crystal; system; functional; remark; result
Co(acac)2 adsorbed on Si-terminated CoSi2(111) precovered with 2.7 acac per nm²; 1.49 nm² cell, acac: acetylacetonate; rev-vdW-DF2; "an adsorbed state may be short-lived; the search may have missed a lower arrangement of the layer"; "length of the longest C-C bond within the adsorbed species 1.51 Å; r_max(Co–O), adsorbate-internal bonds 1.85 Å; C–O bond length in the adsorbate 1.29 Å"
Ir(CH₂CHCH) adsorbed on Si-terminated IrSi(011) (axes b < a < c) with 2.5 Cl per nm² adsorbed beforehand; 1.57 nm² of surface per periodic cell; rev-vdW-DF2; -; length of the longest C-C bond within the adsorbed species 1.46 Å